An ordered monolayer of the carboxylic acid C5H10O2 (R-COOH → RCOO* + H*, R = butyl, H* on a surface anion) on bare monoclinic HfO2(001) (3.79 molecules per nm², 1 per cell) was studied in BEEF-vdW on rev-vdW-DF2 geometries (remark: not checked against measurements; includes a rearrangement of the surface), where its energy of reaction per attached molecule starting from the unfunctionalised substrate and the gas (negative if downhill) equals -1.87 eV.

Within BEEF-vdW on rev-vdW-DF2 geometries, an ordered monolayer of the thiol C10H5F17S (R-SH → RS* + ½ H2, R = 1H,1H,2H,2H-perfluorodecyl) on bare Ru(0001) (2.27 molecules per nm², 1 per cell) (remark: not checked against measurements) is found to have an energy of reaction per attached molecule starting from the unfunctionalised substrate and the gas (negative if downhill) of -2.51 eV and a work function of the surface without the monolayer of 5.23 eV.

An ordered monolayer of the alkyne C14H26 (R-C≡CH → RCC* + ½ H2, R = dodecyl) on clean Co(0001) (3.81 molecules per nm², 1 per cell) was studied in BEEF-vdW on rev-vdW-DF2 geometries (remark: not checked against measurements), where its energy of reaction per attached molecule starting from the unfunctionalised substrate and the gas (negative if downhill) equals -2.04 eV and its work function of the surface without the monolayer equals 5.14 eV.

Within BEEF-vdW on rev-vdW-DF2 geometries, an ordered monolayer of the phosphonic acid C18H39O3P (R-PO(OH)2 → RPO3H* + H*, R = octadecyl, H* on a surface anion) on bare wurtzite ZnO(10-10) (2.98 molecules per nm², 1 per cell) (remark: not checked against measurements) is found to have an energy of reaction per attached molecule starting from the unfunctionalised substrate and the gas (negative if downhill) of -3.83 eV.